Simulation summary

formula	case	method	remark	reaction energy for separately adsorbed reactants and products [eV]
the reaction Si2H6* → 2 SiH3* on Mo(110) precovered with 2.9 (CH3)3CN per nm²	1.75 nm² cell	rev-vdW-DF2	not checked against measurements; it may split as it lands; an adsorbed state may be short-lived	-3.67